First-principles data

Task: estimate the r2SCAN meta-GGA result for the CuGaTe4Zn2 (102) surface (I-42m, No. 121).
Answer: surface formation energy 0.4 J/m2

Task: estimate the r2SCAN meta-GGA result for the Be8Cd7P32PbSn16 (201) surface (P-4, No. 81).
Answer: surface formation energy 0.8 J/m2

Task: estimate the r2SCAN meta-GGA result for Sb3Sc4Se (Cmmm, No. 65).
Answer: magnetic moment 0.0 μB per atom

Task: estimate the r2SCAN meta-GGA result for Ni2Sc7Te2 (Imm2, No. 44).
Answer: bulk modulus B0 77 GPa

Task: estimate the DFT (PBEsol) result for KO4PbV (Pnma, No. 62).
Answer: formation energy from the elements -2.1 eV/atom

Q: What does r2SCAN+rVV10 give for Th4As3Se (Pmmm)?
A: The mass per unit volume is 9.59 g/cm³, the ΔE vs. competing phases is 1 meV per atom, the cohesive energy is 6.31 eV/atom and the density of states at the Fermi energy is 0.58 per eV per atom.

Task: estimate the r2SCAN+rVV10 result for the Ga2O5Sr2 (110) surface (Ima2, No. 46) (remark: about 2.1 eV more on a face of like energy; the crystal distorts in a learned potential).
Answer: χ (semilocal DFT) 2.00 eV and ionisation energy I at the semilocal level 4.39 eV

Task: estimate the r2SCAN meta-GGA result for the NbTa (100) surface (Pm-3m, No. 221).
Answer: surface formation energy 2.5 J/m2